{"formula": "zinc-blende ZnS", "sg": "F-43m", "case": "(110) surface plane, film thickness 9.5 Å", "xc": "r2SCAN+rVV10", "remark": "doubtful: it includes the strain energy of another functional's geometry", "specific surface energy [J/m²]": 0.7}
{"formula": "orthorhombic Al2Ga3AsSb4", "sg": "Imm2", "case": "(100) surface plane, film thickness 8.6 Å", "xc": "SevenNet-0 (machine-learned potential)", "specific surface energy [J/m²]": 0.4}
{"formula": "rhombohedral ordered Mg0.5Cd0.5S", "sg": "R3m", "case": "(11-20) surface plane, film thickness 8.1 Å", "xc": "PET-OMat-S (machine-learned potential)", "specific surface energy [J/m²]": 0.4}
{"formula": "orthorhombic Al2ScLaO6", "sg": "Imm2", "case": "(100) surface plane, film thickness 8.0 Å", "xc": "PBE", "specific surface energy [J/m²]": 1.4}
{"formula": "fcc Ag", "case": "(111) surface plane, film thickness 21.1 Å", "xc": "PBEsol", "specific surface energy [J/m²]": 1.0, "lab value": "Ag (Fm-3m): mean surface energy = 1.14 J/m² (crystal-vapour)"}
{"formula": "trigonal ordered W0.5Mo0.5N", "sg": "P-3m1", "case": "(10-10) surface plane, film thickness 9.8 Å", "xc": "PBEsol", "specific surface energy [J/m²]": 2.2}
{"formula": "rhombohedral SnHf", "sg": "R-3m", "case": "(11-20) surface plane, film thickness 11.2 Å", "xc": "PBEsol", "specific surface energy [J/m²]": 1.3}
{"formula": "cubic HfSiO4", "sg": "F-43m", "case": "(110) surface plane, film thickness 8.7 Å", "xc": "PBEsol", "specific surface energy [J/m²]": 1.6}
{"formula": "trigonal Bi2Mg2Ca", "sg": "P-3m1", "case": "(0001) surface plane, film thickness 7.6 Å", "xc": "PET-OMat-S+D3(BJ) (machine-learned potential)", "specific surface energy [J/m²]": 0.7}
{"formula": "trigonal NiMn2O3", "sg": "P-3m1", "case": "(10-10) surface plane, film thickness 8.0 Å", "xc": "PBE", "remark": "doubtful: it includes the strain energy of another functional's geometry", "specific surface energy [J/m²]": 0.5}
{"formula": "MnFeNi", "sg": "P3m1", "case": "(11-20) surface, 6.1 Å film", "xc": "PBEsol", "remark": "doubtful: a missing or small moment may come from starting with too little spin, or none", "specific surface energy [J/m²]": 3.3}
{"formula": "orthorhombic W2Al", "sg": "Fmmm", "case": "(001) surface plane, film thickness 6.5 Å", "xc": "PBE", "remark": "doubtful: it includes the strain energy of another functional's geometry", "specific surface energy [J/m²]": 3.5}